Calculated properties

Q: What does LDA give for Ca/V co-substituted wurtzite AlN with cation-site fractions of 8.33% Ca and 4.17% V (0 GPa, one Al42Ca4V2N48 quasirandom supercell, spatially uniform +P to −P switching through P6_3/mmc) (remark: not checked against measurements)?
A: The switching barrier E_b is 148.1 meV per formula unit, the E_reversed − E_initial (dopants fixed in place) is 3.4 meV per formula unit and the half the switched polarization along c is 127.6 μC/cm2.

Task: estimate the transition-state theory on optB88-vdW//r2SCAN+rVV10 result for the reaction O-H* + SiMe2(C2H4CF3)(NMe2) → O-SiMe2(C2H4CF3)* + HNMe2 (SiMe2(C2H4CF3)(NMe2) = (dimethylamino)dimethyl(3,3,3-trifluoropropyl)silane) on a-Al2O3 with an OH site density of 7.2 sites/nm² (surface cell area 1.11 nm², p = 10 Pa) (remark: r2SCAN+rVV10 missed its lab check on sticking probabilities; a higher saddle may lie on the way; one patch of a glass that a learned potential made; the saddle covers only part of the step; the slab has a lower form).
Answer: lg(r_net / s⁻¹) per site, competing pathways excluded, T = 150 °C 1.7, lg(r_net / s⁻¹) per site, competing pathways excluded, T = 250 °C 0.6, lg(r_net / s⁻¹) per site, competing pathways excluded, T = 350 °C -0.4 and lg(r_net / s⁻¹) per site, competing pathways excluded, T = 450 °C -1.1

Q: What does r2SCAN on r2SCAN+rVV10 geometries give for a slab model of the tetragonal Hf0.5Zr0.5O2 (101) surface (P42/nmc, free-standing, 5 cation layers) (indices based on a 3.6 × 3.6 × 5.2 Å unit cell, layered Hf/Zr ordering, 3 adsorbed HCl per face, 45 Å² surface cell) (remark: not checked against measurements; it may have no barrier to the lower form; sensitive to the arrangement of H; only metastable)?
A: The absolute electrostatic potential energy difference between the vacuum regions on either side of the slab is 0.37 eV.

Task: estimate the optB88-vdW//rev-vdW-DF2 result for adsorbed Ta(NH2)Cl4 on ε-TaN(10-11) (N termination) (remark: the same calculation in rev-vdW-DF2 missed its lab check; a bond is so stretched that an adsorbate may be little more than its pieces; some starts fell apart, so it may be short-lived).
Answer: formation energy relative to Ta(s), HCl(g), NH3(g) and H2(g) -8.67 eV

Task: estimate the r2SCAN+rVV10//rev-vdW-DF2 result for the C(CHC)CHCHCHCH ring adsorbed on Ru(0001) (remark: the same calculation in rev-vdW-DF2 missed its lab check).
Answer: formation energy referenced to gas-phase CH4 and H2 6.29 eV

Task: estimate the PBEsol on r2SCAN+rVV10 geometries result for a wurtzite-type Al0.75Y0.25N(0001) capacitor with Nb-terminated NbN(111) electrodes at zero bias (monodomain ordered-alloy ferroelectric (zigzag minority-cation chains) 8 cation layers thick, B1 NbN constrained to its in-plane lattice, abrupt interfaces) (remark: not checked against measurements; the electrode is strained by up to 7.4%; an electrode reconstructed).
Answer: through-thickness electric field in the film (positive along P, negative against it) 1.5 MV/cm

Task: estimate the PBEsol on r2SCAN+rVV10 geometries result for anatase TiO2 with 1 Zr for Ti in 16 formula units (stress-free, space group P-4m2, the ideal anatase cell's axes a ≤ b) (remark: not checked against measurements).
Answer: avg. O Born effective charge (BEC, aa component) -3.24 e, average Born effective charge of O along the b axis -3.24 e and mean oxygen Born dynamical charge along c -2.83 e

Q: What does rev-vdW-DF2//r2SCAN+rVV10 give for the reaction O-H* + MoO2Br2 → O-MoO2Br* + HBr on amorphous TiO2 with 4.1 OH per nm² (1.46 nm² cell) (remark: not checked against measurements; one patch of a glass that a learned potential made)?
A: The reaction energy with the products still adsorbed, referenced to the separated reactants is -0.76 eV, the E(separated products) − E(separated reactants) is -0.38 eV and the E_des of the gaseous product is 0.38 eV.

Q: What does harmonic transition-state theory on rev-vdW-DF2 give for CHNC(CH3)NCH(a) → CHNC(CH3)NC(a) + H(a) on CoAl(110)-Al/Co (remark: this method missed its lab check on barriers)?
A: The log10 of the forward rate constant in s⁻¹ at 200 °C is 10.7, the log10 of the forward rate constant in s⁻¹ at 300 °C is 11.2, the log10 of the forward rate constant in s⁻¹ at 400 °C is 11.5 and the log10 of the reverse rate coefficient in s⁻¹ per surface site at 300 °C, for unit coverages of the reacting species is 5.4.

Task: estimate the r2SCAN on HSE06 geometries result for an iron-on-gallium substitution in IGZO (P2/m) (Ga and Zn ordered in rows, charge +1, spin 2, about Cs symmetry, nucleus: O with 1 Fe at 1.89 Å, 1 Ga at 1.92 Å and 1 Zn at 2.02 Å, 1.89 Å from the atom with the most spin, mean of 2 alike) (remark: in a test radical the isotropic part was over 25% off the all-electron value).
Answer: ¹⁷O isotropic hyperfine coupling constant -15.9 MHz and anisotropic part b of the ¹⁷O hyperfine interaction (A∥ = a_iso + 2b) -1.78 MHz

Task: estimate the r2SCAN+rVV10 result for an antiparallel SnS2 homobilayer with the stacking sequence AbC AcB (1 GPa pressure applied perpendicular to the layers, first letter is the lowest site, anion sites in capitals) (remark: not checked against measurements).
Answer: VBM vs. upper vacuum level (at 0.32 of Γ→M) -7.078 eV, layer 1 character of the valence-band maximum (bottom layer = 1) 56 %, layer 2 character of the valence-band maximum (bottom layer = 1) 44 %, conduction band minimum at M relative to the top vacuum level -5.251 eV, fraction of the CBM state localized on layer 1 from the bottom 36 % and fraction of the CBM state localized on layer 2 from the bottom 64 %

Q: What does r2SCAN + Boltzmann transport with a constant relaxation time give for ZrNiGa (P-62m) (r2SCAN lattice parameters and atomic positions) (remark: this method missed its lab check on Hall coefficients for a constant mean free path; so anisotropic that a polycrystal's value can lie far from the mean; numerically unsure, as it hardly conducts in one direction)?
A: The initial slope dρ_H/dB of the ordinary Hall resistivity for B ∥ a at 295 K (negative if electron-like) is -1.60 ×10⁻¹⁰ m³/C, the low-field ordinary Hall coefficient R_H at 295 K for B ∥ c is 23.9 ×10⁻¹⁰ m³/C and the direction-averaged ordinary low-field Hall coefficient R_H at 295 K (negative for electrons) is 6.91 ×10⁻¹⁰ m³/C.

Q: What does DD-RSH-CAM give for B on C's site in 4H-SiC (P63mc) (on the 2a site with 4 Si neighbours at a mean 1.89 Å) (remark: a charge may not be stable; this method missed its lab check)?
A: The E(+/0) - E_VBM is 0.30 eV, the E_CBM - E(+/0) is 3.03 eV, the E(0/−) - E_VBM is 0.76 eV and the E_CBM - E(0/−) is 2.58 eV.
Measurements on SiC (4H, P63mc) find a defect level above the valence band of 0.35 eV (for B, acceptor, shallow level) and a defect level above the valence band of 0.3 eV (for B, acceptor).

Q: What does r2SCAN+rVV10 give for polar orthorhombic (Pca21) HfO2 ((111) film at -3% biaxial strain, lowest unconstrained path found for polarization reversal in 32 formula units) (remark: not checked against measurements; the path passes a structure below both polar states)?
A: The switching barrier E_b is 20.8 meV per formula unit.

Task: estimate the LDA result for an antiparallel bilayer of GaS on H-MoTe2 in AbA CbbC stacking (stacking sequence read from the bottom up, capital letters denote anions, lattice-matched by strain) (remark: not checked against measurements).
Answer: VBM relative to the vacuum level above -5.168 eV and conduction-band minimum (CBM) measured from the upper-surface vacuum level -4.015 eV

Q: What does HSE06 give for Sn on Ge's site in alpha-GeSe (Pnma)?
A: The only stable charge state is 0.00 e.

Task: estimate the r2SCAN result for a Zn atom (bonded to 4 O; 3.69 Å from the defect) at an O vacancy (charge +2; the missing O was bonded to 2 Ga and 1 Zn; nearest metals Zn at 2.2 Å, Ga at 2.3 Å, Ga at 2.3 Å, Ga at 3.0 Å and Ga at 3.2 Å) in amorphous InGaZnO_x (In/Ga/Zn molar ratio 1/2/1) (remark: not checked against measurements; a learned potential made the glass; without the cell's charged background, about 0.2 eV higher per unit of positive charge; with the core hole its sign may differ).
Answer: Zn 1s XPS binding energy shift (initial-state approximation) referenced to the mean of all Zn sites in the defect-free film -0.14 eV and Zn 1s binding energy shift in the initial-state approximation, relative to the same atom without the defect 0.05 eV

Q: What does HSE06 (relaxed in HSE06) give for interstitial hydrogen in amorphous gallium zinc oxide (Ga:Zn = 5:1) (site mean, E_F set to the CBM, μ = ½E(H2)) (remark: a learned potential made the glass; not checked against measurements)?
A: The formation energy of the defect in the +1 charge state is 0.07 eV and the formation energy in charge state -1 (hydride configurations only for charge -1) is 0.55 eV.

Task: estimate the r2SCAN+SOC + Boltzmann transport with a constant mean free path result for Sc4Ir7Ge6 (Im-3m) (r2SCAN lattice parameters and atomic positions) (remark: the same calculation in r2SCAN missed its lab check).
Answer: single-band carrier concentration at 295 K from the absolute value of the mean R_H 31.0 ×10²² cm⁻³ and Hall-effect mobility at 295 K per nm of carrier mean free path 0.0787 cm²/Vs

Q: What does RPBE on rescaled r2SCAN geometries give for a freestanding [0001]-oriented nanowire, 0.61 nm in diameter, of tungsten carbide (P-6m2) (8 atoms/cell, cell formula W4C4) (remark: partly reconstructed from the ideal cut; functionals differ widely on its moments)?
A: The g(E_F), electronic density of states per atom at the Fermi level is 0.440 states/(eV atom).

Q: What does DD-r2SCAN give for Al on In's site next to N on O's site in bixbyite In2O3 (Ia-3) (in its lowest form at each charge) (remark: its two charges lie on unlike sites or axes; not checked against measurements)?
A: The E(+/0) - E_VBM is 2.21 eV, the pressure derivative of the (+1/0) level position above the valence-band maximum is -3 meV/GPa and the pressure coefficient of the depth of the (+1/0) charge transition level below the conduction band edge is 39 meV/GPa.

Task: estimate the BEEF-vdW on rev-vdW-DF2 geometries result for an ordered monolayer of the aminosilane C16H34F3NSi (O-H* + R-SiMe2(NMe2) → O-SiMe2R* + HNMe2, R = 12,12,12-trifluorododecyl) on OH-terminated α-cristobalite SiO2(101) (single silanols, 4.9 nm⁻²) (2-molecule cell, 2.45 molecules/nm²) (remark: not checked against measurements).
Answer: energy change per molecule on reaction of the gas with the uncoated surface (negative if energy is released) -1.68 eV

Task: estimate the ωB97M-V/SMD//B3LYP-D4 result for the cleavage of the Si–N bond of the silicon nitride cluster model Si(OH)3-NH2 by H3PO4 in aqueous solution (2 additional explicit water molecules, 1 M etchant, associative mechanism) (remark: this method missed its lab check; ωB97M-V's Si-N barriers are far below those from measured etch rates).
Answer: electronic part (gas phase) of the Gibbs activation barrier at 25 °C 62.7 kJ/mol, continuum solvation term of the activation Gibbs energy ΔG‡ at 25 °C -22.7 kJ/mol, contribution of the zero-point energy change to the free energy of activation at 25 °C -9.6 kJ/mol, thermal correction to ΔH‡ at 25 °C (ZPE not included) 0.9 kJ/mol and -TΔS term in the Gibbs free energy barrier at 25 °C -2.1 kJ/mol

Q: What does CCSD(T)//ωB97X-D3(BJ) give for gas-phase SnH(NH2)2 fragmenting into Sn(NH2)2 and atomic hydrogen (remark: not checked against measurements)?
A: The 0 K bond dissociation energy is 1.01 eV.